r2SCAN predicts that a neutral vacancy on the magnesium sublattice (site 2 of 3) in Ga3Mg3Zr2 (Pmmm) (supercell of 32 atoms) has a density of states within about 0.4 eV of the Fermi energy of 0.344 states/eV per atom.